amorphous In-Ga-Zn oxide (In:Ga:Zn = 2:1:1), Zn atom (neighbours O at 1.94, 2.01 and 2.03 Å; H at 1.67 Å; nearest metal In at 2.95 Å; 1.67 Å from the defect) at interstitial H (charge -1; as H on metal; nearest metals Zn at 1.7 Å, In at 2.0 Å, Ga at 2.7 Å, In at 3.2 Å and In at 3.3 Å); r²SCAN ΔSCF (remark: not checked against measurements; a learned potential made the glass; usually not the lowest form at this charge; without the cell's charged background, about 0.2 eV higher per unit of positive charge); core-electron binding energy shift ΔCEBE of Zn 2p from the Zn mean in the defect-free film -0.09 eV
amorphous InGaZnO4, Zn atom (neighbours O at 1.93, 2.06, 2.07, 2.17 and 2.22 Å; nearest metal Zn at 2.66 Å), defect-free, quenched sample 8; LAK ΔSCF on r²SCAN geometries (remark: not checked against measurements; a learned potential made the glass); core-electron binding energy shift ΔCEBE of Zn 2p from the Zn mean in the defect-free film 0.05 eV